AgCl, (001) slab, thickness ~11 Å, Au replacing the outermost Ag atoms | PBEsol | average nearest-neighbor distance 2.724 angstrom | vertical height h between the lowest and highest atoms 8.389 angstrom | nearest-neighbour distance from a substitution site to the rest of the slab 2.724 angstrom
MgCdZnO3 (space group P3m1) | SevenNet-l3i5 (machine-learned potential) | Hill shear modulus 57.21 GPa | modulus of elasticity (Hill average) 152.2 GPa | stiffness matrix element C11 225.7 GPa | stiffness matrix element C12 111.0 GPa | stiffness matrix element C13 101.3 GPa | stiffness matrix element C33 264.1 GPa